Simulation summary

Compound	Space group	Functional	Result
MnSiN2	Pna21	DFT-r2SCAN	average Mn Bader charge 1.31 e; average Si Bader charge 3.17 e; average N Bader charge -2.24 e
KHgF	P4/nmm	r²SCAN+rVV10	average K Bader charge 0.86 e; average Hg Bader charge 0.00 e; average F Bader charge -0.86 e
triclinic C12H14Cl2N2O8	P-1	r²SCAN+rVV10	average C Bader charge 0.22 e; average H Bader charge 0.14 e; average O Bader charge -1.06 e; average N Bader charge -1.34 e; average Cl Bader charge 3.30 e
InPuSnCl6	P42nm	r²SCAN+U	average In Bader charge 0.83 e; average Pu Bader charge 2.07 e; average Sn Bader charge 1.39 e; average Cl Bader charge -0.72 e
ZrNi2Pt	P4/mmm	DFT-r2SCAN	average Zr Bader charge 1.74 e; average Ni Bader charge -0.28 e; average Pt Bader charge -1.18 e
β′-NbRu	-	DFT-r2SCAN	average Nb Bader charge 1.13 e; average Ru Bader charge -1.13 e
monoclinic Y6Co2Ir	C2/m	DFT-r2SCAN	average Y Bader charge 1.18 e; average Co Bader charge -1.86 e; average Ir Bader charge -3.07 e
monoclinic Y2AgIn2	C2/m	DFT-r2SCAN	average Y Bader charge 1.61 e; average Ag Bader charge -1.04 e; average In Bader charge -1.09 e
tetragonal Sc2PdAl8	P4/mmm	DFT-r2SCAN	average Sc Bader charge 1.28 e; average Pd Bader charge -3.83 e; average Al Bader charge 0.16 e
Rb3Cr2Cl7	I4/mmm	r²SCAN+U+rVV10	average Rb Bader charge 0.87 e; average Cr Bader charge 1.38 e; average Cl Bader charge -0.77 e
ZrTi2NiPd3As4	Pm	DFT-r2SCAN	average Zr Bader charge 1.65 e; average Ti Bader charge 1.48 e; average Ni Bader charge -0.14 e; average Pd Bader charge -0.43 e; average As Bader charge -0.80 e
Cs4H2IBr	P2/m	r²SCAN+rVV10	average Cs Bader charge 0.79 e; average H Bader charge -0.77 e; average I Bader charge -0.79 e; average Br Bader charge -0.84 e
Mg8ZnGa2	C2/m	DFT-r2SCAN	average Mg Bader charge 1.34 e; average Zn Bader charge -3.60 e; average Ga Bader charge -3.54 e
hexagonal Y3Mg3Cu2Au	P-62m	DFT-r2SCAN	average Y Bader charge 1.52 e; average Mg Bader charge 1.30 e; average Cu Bader charge -2.56 e; average Au Bader charge -3.37 e
monoclinic SnSb3Te6	Cm	r²SCAN+rVV10	average Sn Bader charge 0.71 e; average Sb Bader charge 0.59 e; average Te Bader charge -0.42 e
monoclinic Ba2CaUO6	C2/m	DFT-r2SCAN	average Ba Bader charge 1.59 e; average Ca Bader charge 1.58 e; average U Bader charge 2.92 e; average O Bader charge -1.28 e
monoclinic Rb2UB2O7	C2/c	DFT-r2SCAN	average Rb Bader charge 0.89 e; average U Bader charge 3.07 e; average B Bader charge 2.41 e; average O Bader charge -1.38 e
monoclinic VSb2	C2/m	DFT-r2SCAN	average V Bader charge 0.89 e; average Sb Bader charge -0.44 e
trigonal Sc3SI4Br3	P3m1	r²SCAN+rVV10	average Sc Bader charge 1.85 e; average S Bader charge -1.16 e; average I Bader charge -0.60 e; average Br Bader charge -0.66 e
cubic Nb2VW	Fm-3m	DFT-r2SCAN	average Nb Bader charge 0.41 e; average V Bader charge 0.47 e; average W Bader charge -1.30 e
trigonal CdAt2	P-3m1	r²SCAN+rVV10	average Cd Bader charge 0.77 e; average At Bader charge -0.39 e
SrCaPd2	P4/mmm	DFT-r2SCAN	average Sr Bader charge 1.28 e; average Ca Bader charge 1.35 e; average Pd Bader charge -1.32 e
melilite-type Ba2ZnGe2OS6	-	DFT-r2SCAN	average Ba Bader charge 1.55 e; average Zn Bader charge 1.00 e; average Ge Bader charge 1.68 e; average O Bader charge -1.32 e; average S Bader charge -1.02 e
tetragonal Fe2RhPt4Cu	P4mm	DFT-r2SCAN	average Fe Bader charge 0.80 e; average Rh Bader charge 0.21 e; average Pt Bader charge -0.55 e; average Cu Bader charge 0.37 e